Simulation summary

crystal, space group, method, result
Ca2Ir12P7, P-3, DFT (r2SCAN), real part of the relative permittivity at 633 nm 10; ε_2 at 633 nm 18
C9H18N4O5, P2_1, hybrid DFT (HSE06), theoretical band gap E_g 5.03 eV
AgAu2Sc, Pmmn, DFT (r2SCAN), 44 component of the elastic stiffness tensor in Voigt notation 49.2 GPa; 55 component of the elastic stiffness tensor in Voigt notation 24.5 GPa; 66 component of the elastic stiffness tensor in Voigt notation 39.7 GPa
CuZnI3, P-1, r2SCAN+rVV10, copper 3d occupation number per atom 9.9; occupied Cu 3d band center relative to the valence band maximum -1.36 eV; zinc 3d occupation number per atom 10; occupied Zn 3d band center relative to the valence band maximum -7.25 eV; iodine 5p occupation number per atom 5.5; occupied I 5p band center relative to the valence band maximum -2.82 eV